DFT results

| crystal | space group | case | method | remark | direct non-radiative multiphonon capture cross-section for holes at room temperature, defect initially in charge state -1 [cm²] | direct non-radiative multiphonon capture cross-section for holes at 150 K, defect initially in charge state -1 [cm²] | direct non-radiative multiphonon capture cross-section for holes at 450 K, defect initially in charge state -1 [cm²] | direct multiphonon rate coefficient for hole capture at room temperature into the defect with initial charge q = -1 [cm³/s] | apparent activation energy Eσ for hole capture at charge -1, from the cross-section near 300 K [eV] |
|---|---|---|---|---|---|---|---|---|---|
| 3C-SiC | No. 216 | Co(Si), net spin 3 μB at charge 0 and 4 μB at charge -1, in a metastable form at charge 0 | HSE06 + one-dimensional multiphonon theory | the spin is unsure; from an extrapolated curve; other routes probably dominate; such values missed their lab check badly, and real capture can be far faster | 9.4e-17 | 1.4e-16 | 1e-16 | 8.4e-10 | 0.00 |